Simulation summary

Compound	Space group	System	Theory	Result
TiW3P4	Pm	-	Eliashberg theory (on r2SCAN's linear response, with PBEsol's spin-orbit correction)	intrinsic coherence length ξ0 (r²SCAN, SOC-corrected where applicable) 26 nm; λ⟨ω²⟩ (r2SCAN, with any SOC correction) 452 meV²; r2SCAN logarithmically averaged phonon energy ħω_log, with the spin-orbit coupling correction if any 9.9 meV
ScHf2Sn	P4/mmm	spin-orbit: if heavy	Eliashberg theory (on r2SCAN's linear response, with PBEsol's spin-orbit correction)	intrinsic coherence length ξ0 (r²SCAN, SOC-corrected where applicable) 121 nm; r2SCAN pairing gap variation over the Fermi surface, with spin-orbit correction if any 34 %; λ⟨ω²⟩ (r2SCAN, with any SOC correction) 125 meV²
Nb3Ta5	No. 123	-	Eliashberg theory (on r2SCAN's linear response, with PBEsol's spin-orbit correction)	intrinsic coherence length ξ0 (r²SCAN, SOC-corrected where applicable) 29 nm; λ⟨ω²⟩ (r2SCAN, with any SOC correction) 258 meV²; logarithmic average phonon frequency ω_log 12.7 meV
In2Te	R-3m	spin-orbit: if heavy	Eliashberg theory (on r2SCAN's linear response, with PBEsol's spin-orbit correction)	intrinsic coherence length ξ0 (r²SCAN, SOC-corrected where applicable) 157 nm; r2SCAN pairing gap variation over the Fermi surface, with spin-orbit correction if any 44 %; λ⟨ω²⟩ (r2SCAN, with any SOC correction) 56 meV²
CdI2-type IrTe2	-	-	Eliashberg theory (on r2SCAN's linear response, with PBEsol's spin-orbit correction)	intrinsic coherence length ξ0 (r²SCAN, SOC-corrected where applicable) 89 nm; λ⟨ω²⟩ (r2SCAN, with any SOC correction) 135 meV²; r2SCAN logarithmically averaged phonon energy ħω_log, with the spin-orbit coupling correction if any 10.0 meV
S2SnTi	No. 166	-	Eliashberg theory (on r2SCAN's linear response, with PBEsol's spin-orbit correction)	intrinsic coherence length ξ0 (r²SCAN, SOC-corrected where applicable) 110 nm; λ⟨ω²⟩ (r2SCAN, with any SOC correction) 289 meV²; logarithmic average phonon frequency ω_log 11.6 meV
Hf2N3Y	No. 164	-	Eliashberg theory (on r2SCAN's linear response, with PBEsol's spin-orbit correction)	intrinsic coherence length ξ0 (r²SCAN, SOC-corrected where applicable) 172 nm; λ⟨ω²⟩ (r2SCAN, with any SOC correction) 978 meV²; r2SCAN logarithmically averaged phonon energy ħω_log, with the spin-orbit coupling correction if any 29.0 meV
LaPd4Sn12	Im-3	-	Eliashberg theory (on r2SCAN's linear response, with PBEsol's spin-orbit correction)	intrinsic coherence length ξ0 (r²SCAN, SOC-corrected where applicable) 160 nm; λ⟨ω²⟩ (r2SCAN, with any SOC correction) 79 meV²; r2SCAN logarithmically averaged phonon energy ħω_log, with the spin-orbit coupling correction if any 7.6 meV
ThIr2Ge2	P4/nmm	-	Eliashberg theory (on r2SCAN's linear response, with PBEsol's spin-orbit correction)	intrinsic coherence length ξ0 (r²SCAN, SOC-corrected where applicable) 131 nm; λ⟨ω²⟩ (r2SCAN, with any SOC correction) 126 meV²; r2SCAN logarithmically averaged phonon energy ħω_log, with the spin-orbit coupling correction if any 11.0 meV
Ca2Pd3Sb4	No. 139	-	Eliashberg theory (on r2SCAN's linear response, with PBEsol's spin-orbit correction)	intrinsic coherence length ξ0 (r²SCAN, SOC-corrected where applicable) 190 nm; λ⟨ω²⟩ (r2SCAN, with any SOC correction) 83 meV²; r2SCAN logarithmically averaged phonon energy ħω_log, with the spin-orbit coupling correction if any 7.8 meV
Sr3Ag6Sn5	Immm	spin-orbit: if heavy	Eliashberg theory (on r2SCAN's linear response, with PBEsol's spin-orbit correction)	intrinsic coherence length ξ0 (r²SCAN, SOC-corrected where applicable) 481 nm; electron–phonon coupling constant times mean square phonon energy 58.6 meV²
C2InTa4	No. 63	-	Eliashberg theory (on r2SCAN's linear response, with PBEsol's spin-orbit correction)	intrinsic coherence length ξ0 (r²SCAN, SOC-corrected where applicable) 187 nm; λ⟨ω²⟩ (r2SCAN, with any SOC correction) 444 meV²; r2SCAN logarithmically averaged phonon energy ħω_log, with the spin-orbit coupling correction if any 15.6 meV
Ge2Te3	No. 164	-	Eliashberg theory (on r2SCAN's linear response, with PBEsol's spin-orbit correction)	intrinsic coherence length ξ0 (r²SCAN, SOC-corrected where applicable) 163 nm; λ⟨ω²⟩ (r2SCAN, with any SOC correction) 76 meV²; r2SCAN logarithmically averaged phonon energy ħω_log, with the spin-orbit coupling correction if any 7.7 meV
HfTiN2	P4/mmm	-	Eliashberg theory (on r2SCAN's linear response, with PBEsol's spin-orbit correction)	intrinsic coherence length ξ0 (r²SCAN, SOC-corrected where applicable) 31 nm; λ⟨ω²⟩ (r2SCAN, with any SOC correction) 1093 meV²; r2SCAN logarithmically averaged phonon energy ħω_log, with the spin-orbit coupling correction if any 22.9 meV
1T-PdTe2	-	-	Eliashberg theory (on r2SCAN's linear response, with PBEsol's spin-orbit correction)	intrinsic coherence length ξ0 (r²SCAN, SOC-corrected where applicable) 531 nm; λ⟨ω²⟩ (r2SCAN, with any SOC correction) 77 meV²; r2SCAN logarithmically averaged phonon energy ħω_log, with the spin-orbit coupling correction if any 9.8 meV
BHf4N3	No. 221	-	Eliashberg theory (on r2SCAN's linear response, with PBEsol's spin-orbit correction)	intrinsic coherence length ξ0 (r²SCAN, SOC-corrected where applicable) 146 nm; λ⟨ω²⟩ (r2SCAN, with any SOC correction) 1041 meV²; r2SCAN logarithmically averaged phonon energy ħω_log, with the spin-orbit coupling correction if any 25.8 meV
Hf4OZn2	No. 12	-	Eliashberg theory (on r2SCAN's linear response, with PBEsol's spin-orbit correction)	intrinsic coherence length ξ0 (r²SCAN, SOC-corrected where applicable) 81 nm; λ⟨ω²⟩ (r2SCAN, with any SOC correction) 224 meV²; r2SCAN logarithmically averaged phonon energy ħω_log, with the spin-orbit coupling correction if any 12.7 meV
PbTl	No. 166	-	Eliashberg theory (on r2SCAN's linear response, with PBEsol's spin-orbit correction)	intrinsic coherence length ξ0 (r²SCAN, SOC-corrected where applicable) 92 nm; electron–phonon coupling constant times mean square phonon energy 33.6 meV²; r2SCAN logarithmically averaged phonon energy ħω_log, with the spin-orbit coupling correction if any 3.9 meV
MoB-type BW	-	-	Eliashberg theory (on r2SCAN's linear response, with PBEsol's spin-orbit correction)	intrinsic coherence length ξ0 (r²SCAN, SOC-corrected where applicable) 477 nm; electron–phonon coupling constant times mean square phonon energy 655.9 meV²; r2SCAN logarithmically averaged phonon energy ħω_log, with the spin-orbit coupling correction if any 24.6 meV
In5Os2Zr4	No. 10	-	Eliashberg theory (on r2SCAN's linear response, with PBEsol's spin-orbit correction)	intrinsic coherence length ξ0 (r²SCAN, SOC-corrected where applicable) 161 nm; λ⟨ω²⟩ (r2SCAN, with any SOC correction) 130 meV²; logarithmic average phonon frequency ω_log 12.7 meV
Mo2Ta	No. 227	-	Eliashberg theory (on r2SCAN's linear response, with PBEsol's spin-orbit correction)	intrinsic coherence length ξ0 (r²SCAN, SOC-corrected where applicable) 10 nm; λ⟨ω²⟩ (r2SCAN, with any SOC correction) 419 meV²; r2SCAN logarithmically averaged phonon energy ħω_log, with the spin-orbit coupling correction if any 15.9 meV
CaN2Ta	No. 166	-	Eliashberg theory (on r2SCAN's linear response, with PBEsol's spin-orbit correction)	intrinsic coherence length ξ0 (r²SCAN, SOC-corrected where applicable) 21 nm; λ⟨ω²⟩ (r2SCAN, with any SOC correction) 1308 meV²; logarithmic average phonon frequency ω_log 17.8 meV
CaTa2Al4	I4/mmm	spin-orbit: if heavy	Eliashberg theory (on r2SCAN's linear response, with PBEsol's spin-orbit correction)	intrinsic coherence length ξ0 (r²SCAN, SOC-corrected where applicable) 3524 nm; λ⟨ω²⟩ (r2SCAN, with any SOC correction) 205 meV²
CHf6O2	No. 162	-	Eliashberg theory (on r2SCAN's linear response, with PBEsol's spin-orbit correction)	intrinsic coherence length ξ0 (r²SCAN, SOC-corrected where applicable) 26 nm; λ⟨ω²⟩ (r2SCAN, with any SOC correction) 560 meV²; logarithmic average phonon frequency ω_log 16.8 meV
OsZr3	No. 121	-	Eliashberg theory (on r2SCAN's linear response, with PBEsol's spin-orbit correction)	intrinsic coherence length ξ0 (r²SCAN, SOC-corrected where applicable) 9 nm; λ⟨ω²⟩ (r2SCAN, with any SOC correction) 202 meV²; r2SCAN logarithmically averaged phonon energy ħω_log, with the spin-orbit coupling correction if any 9.8 meV
OsSiY	No. 62	-	Eliashberg theory (on r2SCAN's linear response, with PBEsol's spin-orbit correction)	intrinsic coherence length ξ0 (r²SCAN, SOC-corrected where applicable) 26 nm; λ⟨ω²⟩ (r2SCAN, with any SOC correction) 348 meV²; r2SCAN logarithmically averaged phonon energy ħω_log, with the spin-orbit coupling correction if any 16.0 meV
Ti4WC5	R-3m	-	Eliashberg theory (on r2SCAN's linear response, with PBEsol's spin-orbit correction)	intrinsic coherence length ξ0 (r²SCAN, SOC-corrected where applicable) 126 nm; λ⟨ω²⟩ (r2SCAN, with any SOC correction) 1022 meV²; logarithmic average phonon frequency ω_log 23.5 meV
InIrSc2	No. 225	spin-orbit: if heavy	Eliashberg theory (on r2SCAN's linear response, with PBEsol's spin-orbit correction)	intrinsic coherence length ξ0 (r²SCAN, SOC-corrected where applicable) 507 nm; electron–phonon coupling constant times mean square phonon energy 78.5 meV²
AgLa4Pt3	No. 25	spin-orbit: if heavy	Eliashberg theory (on r2SCAN's linear response, with PBEsol's spin-orbit correction)	intrinsic coherence length ξ0 (r²SCAN, SOC-corrected where applicable) 836 nm; λ⟨ω²⟩ (r2SCAN, with any SOC correction) 45 meV²